(011) CLiNS surface [Pnma] by r2SCAN -> ionization potential (IP) 6.33 eV
Mo-Zn-Al compound MoZnAl2 [I4/mmm], (213) facet by r2SCAN -> surface formation energy 2.13 J m⁻²
Sc2InS4 (scandium indium sulfide) [C2/m], (20-1) facet by r2SCAN -> surface formation energy 0.34 J m⁻²
MgNi3Rh3P4 (magnesium nickel rhodium phosphide) [P-6m2] by PBEsol -> formation energy -0.72 eV per atom
ZnAl2O4 spinel [Fd-3m] by r²SCAN+U -> net magnetic moment μ 0.00 μ_B/atom
Be31FeO32 (beryllium iron oxide) [Fmm2] by r²SCAN0 (remark: the magnetic order is undecided) -> net magnetic moment μ 0.06 μ_B/atom
BCo6Si2 [P-62m], As at infinite dilution by r2SCAN -> dilute heat of solution of As 0.17 eV, arsenic solution energy E_sol at saturation 0.59 eV, volume change per As solute atom 2.8 Å3
Ba-Pt-Bi compound BaPtBi [Pnma] by r²SCAN+rVV10 -> net magnetic moment μ 0.00 μ_B/atom
Cu2S3SiTeZn [P1] by r²SCAN+rVV10 -> computed energy band gap 1.51 eV
AsGeLiTe [Pca21] by HSE06 -> computed minimum direct band gap 1.93 eV
SrCrO4 (strontium chromium oxide) [P21/c] by r2SCAN -> bulk modulus 61 GPa
YCuOSe [P4/nmm] by PBEsol -> shear modulus G 42 GPa, Young's modulus (Y) 108 GPa